Simulation summary

Ta2VC2Si in I4mm, #107, neutral Si_Ta defect (5-fold site), 30-site supercell, all Δμ = 0 relative to the elemental phases
functional: r2SCAN+SOC
formation energy: 3.67 eV

ZnN6 in C2, Si substituting for N (site 6 of 8), 1 in 48
functional: r2SCAN
net spin moment of the cell: 1 μB
largest spin moment on one atom: 0.260 μB